Crystal & Space group & Theory & Remark & Result \\
\hline
CaGe$_{2}$Br$_{6}$ & P-31m & r²SCAN & - & volume 30.8 A^3/atom \\
SrBi$_{2}$NiSe$_{5}$ (strontium bismuth nickel selenide) & P3 & r²SCAN & - & E$_{form}$ -0.77 eV atom⁻¹ \\
LiCa$_{2}$CuSeS$_{2}$ & R3m & r²SCAN & - & net magnetization 0.00 μB per atom \\
LaHfSbO$_{5}$ & P2$_{1}$/c & r2SCAN+rVV10 & - & mass per unit volume 7.66 g/cm³; ΔE vs. competing phases 77 meV atom⁻¹; atomisation energy per atom 6.56 eV atom⁻¹ \\
Mn$_{2}$Te$_{2}$Se & P6$_{3}$/mmc & r2SCAN+rVV10 & - & mass per unit volume 6.22 g/cm³; ΔE vs. competing phases 75 meV atom⁻¹; atomisation energy per atom 3.47 eV atom⁻¹; DOS(E$_{F}$) 0.35 per eV per atom \\
intermetallic MnFeGa$_{2}$ & Pmmn & r²SCAN & - & maximum local magnetic moment 3.35 Bohr magnetons; saturation magnetisation μ_0M_s 0.00 T; absolute value of the spin polarization at E$_{F}$ 0.00 %; energy by which FM order is favored over the best competing order -49 meV per magnetic atom \\
CuFeRh$_{2}$O$_{5}$ (copper iron rhodium oxide) & Cmc2$_{1}$ & r2SCAN+U+rVV10 & the magnetic order is undecided & maximum local magnetic moment 3.33 Bohr magnetons; saturation magnetisation μ_0M_s 0.38 T; energy by which FM order is favored over the best competing order -58 meV per magnetic atom \\
Co$_{2}$Al$_{2}$S$_{5}$ (cobalt aluminum sulfide) & I-4 & r2SCAN+rVV10 & - & maximum local magnetic moment 2.36 Bohr magnetons; saturation magnetisation μ_0M_s 0.00 T \\